{"compound": "gas-phase ion-pair formation e⁻ + YEt2(NH2) → YEt2⁺ + NH2⁻ + e⁻", "method": "PBE0-D3(BJ)//ωB97X-D3(BJ)", "remark": "not checked against measurements", "thermochemical reaction threshold ΔE(0 K) [eV]": 8.70}
{"compound": "the gas-phase dissociative electron attachment e⁻ + Co(NH2)(cod) → Co(NH2)⁻ + cod", "system": "cod: 1,5-cyclooctadiene", "method": "r²SCAN-D4//ωB97X-D3(BJ)", "remark": "not checked against measurements", "thermochemical reaction threshold ΔE(0 K) [eV]": 1.48}
{"compound": "gas-phase ion-pair formation e⁻ + PCl2(hmds) → PCl2⁻ + hmds⁺ (rearranged) + e⁻", "system": "hmds: bis(trimethylsilyl)amido", "method": "ωB97M-V//ωB97X-D3(BJ)", "remark": "not checked against measurements", "thermochemical reaction threshold ΔE(0 K) [eV]": 7.66}
{"compound": "the gas-phase dissociative ionization e⁻ + TeCl(OtBu) → Te(OtBu) + Cl⁺ + 2 e⁻", "method": "r²SCAN-D4//ωB97X-D3(BJ)", "remark": "not checked against measurements", "thermochemical reaction threshold ΔE(0 K) [eV]": 15.79}
{"compound": "gas-phase ion-pair formation e⁻ + ZnCl2(NHMe2) → ZnCl(NHMe2)⁺ + Cl⁻ + e⁻", "method": "CCSD(T)//ωB97X-D3(BJ)", "remark": "not checked against measurements", "thermochemical reaction threshold ΔE(0 K) [eV]": 6.97}
{"compound": "gas-phase dissociative electron attachment e⁻ + In(MeCp)Me → In(MeCp)⁻ + CH3", "method": "CCSD(T)//ωB97X-D3(BJ)", "remark": "not checked against measurements", "thermochemical reaction threshold ΔE(0 K) [eV]": 0.41}
{"compound": "the gas-phase dissociative ionization e⁻ + Hf(NMe2)3(NSi2H6) → Hf(NMe2)3⁺ + NSi2H6 + 2 e⁻", "method": "ωB97M-V//ωB97X-D3(BJ)", "remark": "not checked against measurements", "thermochemical reaction threshold ΔE(0 K) [eV]": 10.43}
{"compound": "gas-phase ion-pair formation e⁻ + Mg(OH)(Me-amd) → Mg(OH)⁺ + Me-amd⁻ + e⁻", "system": "Me-amd: N,N'-dimethylacetamidinato", "method": "B2GP-PLYP-D3(BJ)//ωB97X-D3(BJ)", "remark": "not checked against measurements", "thermochemical reaction threshold ΔE(0 K) [eV]": 10.11}
{"compound": "the gas-phase ion-pair formation e⁻ + ScEt3 → ScEt2⁺ (rearranged) + C2H5⁻ + e⁻", "method": "r²SCAN-D4//ωB97X-D3(BJ)", "remark": "not checked against measurements", "thermochemical reaction threshold ΔE(0 K) [eV]": 8.34}
{"compound": "gas-phase dissociative ionization e⁻ + MgPhCl → MgPh + Cl⁺ + 2 e⁻", "method": "r²SCAN-D4//ωB97X-D3(BJ)", "remark": "not checked against measurements", "thermochemical reaction threshold ΔE(0 K) [eV]": 17.80}
{"compound": "gas-phase dissociative ionization e⁻ + Y(NMe2)2(OH) → Y(NMe2)(OH) + NMe2⁺ (rearranged) + 2 e⁻", "method": "ωB97M-V//ωB97X-D3(BJ)", "remark": "not checked against measurements", "thermochemical reaction threshold ΔE(0 K) [eV]": 9.29}
{"compound": "the gas-phase dissociative ionization e⁻ + Co(CO)(NO)(NMe3) → Co(NO)(NMe3) + CO⁺ + 2 e⁻", "method": "r²SCAN-D4//ωB97X-D3(BJ)", "remark": "not checked against measurements", "thermochemical reaction threshold ΔE(0 K) [eV]": 15.84}
{"compound": "gas-phase dissociative ionization e⁻ + SnH2(NMe2)2 → SnH2(NMe2) + NMe2⁺ (rearranged) + 2 e⁻", "method": "r²SCAN-D4//ωB97X-D3(BJ)", "remark": "not checked against measurements", "thermochemical reaction threshold ΔE(0 K) [eV]": 8.08}
{"compound": "the gas-phase dissociative electron attachment e⁻ + Co(vtms)(CO)(NO) → Co(CO)(NO)⁻ + SiMe3(vinyl)", "system": "vtms: vinyltrimethylsilane", "method": "PBE0-D3(BJ)//ωB97X-D3(BJ)", "remark": "not checked against measurements", "thermochemical reaction threshold ΔE(0 K) [eV]": 0.06}
{"compound": "electron-induced heterolytic cleavage Nb(SiH₃)Cl₄ → Nb(SiH₃)Cl₃⁺ + Cl⁻ in the gas phase", "method": "CCSD(T)//ωB97X-D3(BJ)", "remark": "not checked against measurements", "thermochemical reaction threshold ΔE(0 K) [eV]": 7.42}
{"compound": "gas-phase dissociative electron attachment e⁻ + WF6(thf) → WF5(thf)⁻ + F", "system": "thf: tetrahydrofuran", "method": "r²SCAN-D4//ωB97X-D3(BJ)", "remark": "not checked against measurements", "thermochemical reaction threshold ΔE(0 K) [eV]": 2.95}